Calculated properties

Calculations on interstitial Ga near the interface of amorphous SiO2 on amorphous InGaZnO4 (model 2) (0.5 Å into the amorphous InGaZnO4 from interface 2, bonded to 5 O at charge +3, bonded to 1 In + 3 O at charge +1) with HISS (remark: one site in one model; shallow levels aren't counted; includes a wider rearrangement of the stack; the defect moves or rebonds away from this site; its depth differs with its charge) yield a thermodynamically stable charge state with E$_{F}$ at the valence band maximum of amorphous InGaZnO$_{4}$ of 3 e and a charge state of lowest formation energy at the conduction band minimum of amorphous InGaZnO$_{4}$ of 1 e.